First-principles data

Compound  Symmetry  System  Functional  Remark  Pair binding energy (negative = bound) [eV]
Hf2Pt8AlNi5  Cm  middle pair  DFT-r2SCAN  doubtful: the cells may differ in a second way, such as a distortion that only some of them made, so their differences needn't come from the stated change  1.455
Li4Mn2Br7Cl  Imm2  far pair  PET-OMat-S (machine-learned potential)  -  0.000